r2SCAN, of the electrons alone, at long wavelengths run on monoclinic GeIn2Te6 (C2/c, #15) finished: birefringence = 0.928, real part of the refractive index = 3.321
DFT-r2SCAN run on orthorhombic Nb4Si5V2 (Ibam, #72) finished: magnetic moment = 0.0 μ_B/atom